{"formula": "wurtzite AlN", "sg": "P63mc", "case": "Zn on Al's site next to Zn on Al's site, charge +1, spin 3/2, about Cs symmetry, nucleus: Al with 4 N at 1.87 to 1.91 Å, 1.91 Å from the atom with the most spin, mean of 2 alike, the higher in isotropic coupling's size of 2 such", "xc": "HSE06 hybrid DFT", "remark": "the isotropic part lacks core polarization", "²⁷Al Fermi contact coupling A_iso [MHz]": -8.21, "²⁷Al anisotropic hyperfine constant b (A∥ = a + 2b) [MHz]": 0.42}